Simulation summary

Ca₂Pd₅Al₂Sn (P4/mbm) by DFT (r2SCAN) => number of 5p electrons per tin atom in filled states 2.9, centre of gravity of the occupied Sn 5p states with respect to the Fermi energy -3.18 eV
BaIr2Zn (R-3m) by DFT (r2SCAN) => number of 5p electrons per barium atom in filled states 6.0, centre of gravity of the occupied Ba 5p states with respect to the Fermi energy -13.77 eV, number of 5d electrons per iridium atom in filled states 8.3, centre of gravity of the occupied Ir 5d states with respect to the Fermi energy -2.74 eV, number of 3d electrons per zinc atom in filled states 9.9, centre of gravity of the occupied Zn 3d states with respect to the Fermi energy -7.39 eV
InV₃O₈ (P1) by r2SCAN+U => number of 5s electrons per indium atom in filled states 0.5, VBM-referenced center of mass of the occupied In 5s partial DOS -6.97 eV, number of 5p electrons per indium atom in filled states 0.6, VBM-referenced center of mass of the occupied In 5p partial DOS -5.37 eV, number of 3d electrons per vanadium atom in filled states 2.9, VBM-referenced center of mass of the occupied V 3d partial DOS -4.14 eV
CrRh₄ (I4/m) by DFT (r2SCAN) => number of 3d electrons per chromium atom in filled states 4.8, centre of gravity of the occupied Cr 3d states with respect to the Fermi energy -2.32 eV, number of 4d electrons per rhodium atom in filled states 8.2, centre of gravity of the occupied Rh 4d states with respect to the Fermi energy -3.09 eV
K₃AgCu₂F₉ (P1̄) by r2SCAN+U => number of 3p electrons per potassium atom in filled states 6.0, VBM-referenced center of mass of the occupied K 3p partial DOS -11.55 eV, number of 4d electrons per silver atom in filled states 9.4, VBM-referenced center of mass of the occupied Ag 4d partial DOS -2.53 eV, number of 3d electrons per copper atom in filled states 9.1, VBM-referenced center of mass of the occupied Cu 3d partial DOS -3.57 eV
Ta₂VPd₉ (P4/mmm) by DFT (r2SCAN) => number of 5d electrons per tantalum atom in filled states 3.7, centre of gravity of the occupied Ta 5d states with respect to the Fermi energy -3.99 eV, number of 3d electrons per vanadium atom in filled states 3.6, centre of gravity of the occupied V 3d states with respect to the Fermi energy -1.76 eV, number of 4d electrons per palladium atom in filled states 9.2, centre of gravity of the occupied Pd 4d states with respect to the Fermi energy -3.96 eV
YIrPdGe₂ (I4̄m2) by DFT (r2SCAN) => number of 4d electrons per yttrium atom in filled states 2.0, centre of gravity of the occupied Y 4d states with respect to the Fermi energy -2.85 eV, number of 5d electrons per iridium atom in filled states 8.1, centre of gravity of the occupied Ir 5d states with respect to the Fermi energy -3.18 eV, number of 4d electrons per palladium atom in filled states 9.2, centre of gravity of the occupied Pd 4d states with respect to the Fermi energy -4.09 eV
EuAmZrTiO₆ (F4̄3m) by r2SCAN+U => number of 5d electrons per europium atom in filled states 0.8, centre of gravity of the occupied Eu 5d states with respect to the Fermi energy -5.49 eV, number of 4f electrons per europium atom in filled states 6.9, centre of gravity of the occupied Eu 4f states with respect to the Fermi energy -0.17 eV, number of 6d electrons per americium atom in filled states 0.8, centre of gravity of the occupied Am 6d states with respect to the Fermi energy -5.57 eV